Simulation summary

Ti2Nb3CrN6 (P3m1, no. 156) / WC / net spin moment: 0.18 μB/atom
Al4O5 (Cmcm, no. 63), 2.5 GPa / MACE-MPA-0 (machine-learned potential) / mean atomic volume: 10.6 Å3/atom